First-principles data

| compound | symmetry | case | method | ΔE vs. competing-phase mixture (PBEsol) [meV per atom] |
|---|---|---|---|---|
| Zr3Sn2C2 | #164 | compare: mixture | PBEsol against the same mixture | 26 |
| Lu4Pd3 | #139 | compare: mixture | PBEsol against the same mixture | 41 |